DFT results

Within PBEsol, the (11-20) surface of MnHgTe2 (R-3m) (3.8 Å film) is found to have a mean distance to the nearest neighbour of 2.681 Å, a distance between the film's outermost nuclei of 3.216 Å and a shortest distance between two atoms of 2.671 Å.
Within r2SCAN, the (001) surface of TaNb2 (I4/mmm) (14.8 Å film) is found to have a mean distance to the nearest neighbour of 2.813 Å, a distance between the film's outermost nuclei of 12.90 Å and a shortest distance between two atoms of 2.760 Å.
A (11-20)-cut slab of La2PdCuO6 (about 8 Å thick, with Se for the outermost O) was studied in PBEsol, where its mean distance to the nearest neighbour equals 2.095 Å, its height between the outermost atoms equals 9.433 Å and its distance from a replaced site to the nearest atom of the rest of the film equals 2.296 Å.
The (110) surface of MgCo5Ga4 (P4/mmm) (8.1 Å film) was studied in PBEsol, where its mean distance to the nearest neighbour equals 2.416 Å, its distance between the film's outermost nuclei equals 6.723 Å and its shortest distance between two atoms equals 2.308 Å.
The (10-10) surface of Al3PAs2 (P63mc) (3.4 Å film) was studied in HSE06, where its mean distance to the nearest neighbour equals 2.343 Å, its distance between the film's outermost nuclei equals 2.050 Å and its shortest distance between two atoms equals 2.289 Å.
Within r2SCAN+D3(BJ), a sheet of WReTe4 (P-1) (1 layer) is found to have a mean distance to the nearest neighbour of 2.693 Å, a height between the outermost atoms of 4.239 Å, a lattice constant a of 7.043 Å and a lattice constant b of 7.124 Å.
Within r2SCAN, the (100) surface of Y4SiGeS2 (I-4m2) (11.3 Å film) is found to have a mean distance to the nearest neighbour of 2.807 Å, a distance between the film's outermost nuclei of 8.814 Å and a shortest distance between two atoms of 2.757 Å.
Within r2SCAN, a (110)-oriented VRuIrGa surface (F-43m) (6.4 Å film) is found to have a mean distance to the nearest neighbour of 2.515 Å, a distance between the film's outermost nuclei of 4.867 Å and a shortest distance between two atoms of 2.445 Å.